Calculated properties

[r2SCAN+rVV10] supported Re_6 cluster on bare TaC(100), minimum-energy piled-up or vertical arrangement: shortest intracluster Re–Re distance = 2.44 Å, distance to the nearest surface C atom = 2.00 Å, qB(cluster) = -0.32 e, ms of the cluster (Hirshfeld, net) = 1.0 μ_B, cluster–support adhesion energy, E_adh (gas-phase cluster fixed in the adsorbed geometry as reference, positive for binding) = 19.07 eV
[DFT-PBEsol] Re_4 cluster on the bare (0001) surface of θ-TaN with Ta as the outermost layer, most stable isomer lying flat on the surface: shortest intracluster Re–Re distance = 2.45 Å, distance to the nearest surface Ta atom = 2.49 Å, qB(cluster) = -2.04 e, ms of the cluster (Hirshfeld, net) = 0.0 μ_B, cluster–support adhesion energy, E_adh (gas-phase cluster fixed in the adsorbed geometry as reference, positive for binding) = 18.16 eV
[r2SCAN+rVV10] 5-atom rhenium nucleus on the surface of monolayer MoTe2, most stable isomer lying flat on the surface (remark: the flat form isn't level): shortest intracluster Re–Re distance = 2.27 Å, distance to the nearest surface Te atom = 2.58 Å, qB(cluster) = 0.46 e, ms of the cluster (Hirshfeld, net) = 2.2 μ_B, cluster–support adhesion energy, E_adh (gas-phase cluster fixed in the adsorbed geometry as reference, positive for binding) = 4.72 eV
[r2SCAN+rVV10] supported Re_2 cluster on bare NiAl(110), most stable isomer lying flat on the surface: shortest intracluster Re–Re distance = 2.26 Å, distance to the nearest surface Ni atom = 2.35 Å, qB(cluster) = -1.42 e, ms of the cluster (Hirshfeld, net) = 2.4 μ_B, cluster–support adhesion energy, E_adh (gas-phase cluster fixed in the adsorbed geometry as reference, positive for binding) = 7.00 eV